r2SCAN ΔSCF on r2SCAN+rVV10 geometries run on (101)-oriented α-cristobalite SiO2 with a single-silanol surface concentration of 4.9 × 10¹⁴ cm⁻², surface O atom (bonded to H and Si, and to Si of the adsorbate; donating an H bond to O; level with the adsorbate-free surface's top heavy atom) beside intact adsorbed SiCl2, areal coverage of 0.61 per square nanometer (remark: its lab check passed, but had no case like this; at best metastable, as a reacted form is lower) finished: EB(O 1s) (adsorbate-free surface E_vac = 0, calibrated to one experimental line) = 539.53 eV, ΔBE(O 1s) vs. the substrate peak = 1.56 eV, initial-state O 1s chemical shift referenced to the substrate signal = 1.67 eV, final-state contribution to the O 1s core-level shift relative to the substrate peak = -0.11 eV
HSE06 ΔSCF on r2SCAN+rVV10 geometries run on hydroxylated monoclinic HfO2 (-111) facet with 2.3 terminal OH and 2.3 μ-OH groups per nm², surface O atom (bonded to 2 Hf, and to Hf of the adsorbate; accepting an H bond from O; 0.7 Å below the adsorbate-free surface's top heavy atom) beside reacted HfCl4 (split into Cl3Hf (on Hf and O) and Cl (on Hf)), areal coverage of 0.76 per square nanometer (remark: its lab check passed, but had no case like this; other products may be lower) finished: EB(O 1s) (adsorbate-free surface E_vac = 0, calibrated to one experimental line) = 535.55 eV, ΔBE(O 1s) vs. the substrate peak = 0.36 eV
PBEsol ΔSCF on r2SCAN+rVV10 geometries run on am-Al2O3 with a surface OH concentration of 7.2 per nm², surface O atom (bonded to H and Al, and to Si of the adsorbate; 0.1 Å below the adsorbate-free surface's top heavy atom) beside intact adsorbed SiH2I2, areal coverage of 0.90 per square nanometer (remark: its lab check passed, but had no case like this; one small patch, and a learned potential made the glass; the surface is metastable, as it has a lower form; partly dissociated, with a bond stretched by over 18%; a bond of the surface opens) finished: EB(O 1s) (adsorbate-free surface E_vac = 0, calibrated to one experimental line) = 538.73 eV, ΔBE(O 1s) vs. the substrate peak = 2.69 eV